When CaPtAs₂O₈ [C2/m] (+1% biaxial strain parallel to (001)) is calculated with DFT-r2SCAN (remark: without LO-TO splitting), the highest-frequency Γ mode without LO–TO splitting is 942 cm⁻¹.
We ran GFN1-xTB (tight binding) on 1T-NbSe2 [P-3m1] (+0.75% uniaxial strain along [1-100]) (remark: without LO-TO splitting) and found that its highest-frequency Γ mode without LO–TO splitting is 272 cm⁻¹.
When Cu₂MgGeTe₄ [I4̄2m] is calculated with DFT-PBEsol (remark: without LO-TO splitting), the highest-frequency Γ mode without LO–TO splitting is 259 cm⁻¹.
We ran DFT-r2SCAN on Ta₂WSiC₄ [P3m1] (remark: without LO-TO splitting) and found that its highest-frequency Γ mode without LO–TO splitting is 734 cm⁻¹.